Simulation summary

| Crystal | System | Functional | Ionization energy [eV] |
|---|---|---|---|
| GaP (gallium phosphide) | isolated sheet | DFT (PBE) | 5.3 |